Calculated properties

Compound  Space group  Case  Theory  Result
cubic Si₇C  P4̄3m, no. 215  +5.4% shear strain between [110] and [001]  GFN1-xTB (tight binding)  density of electronic states g(E) within roughly 0.2 eV on either side of the Fermi level 0.164 states/eV per atom; energy difference ΔE with respect to the unstrained lattice 11.45 meV per atom; stress in shear 3.513 GPa
CuSnO2  P4mm  -  LDA  density of electronic states g(E) within roughly 0.2 eV on either side of the Fermi level 0.375 states/eV per atom; ⟨vF⟩ 3.771 10⁵ m/s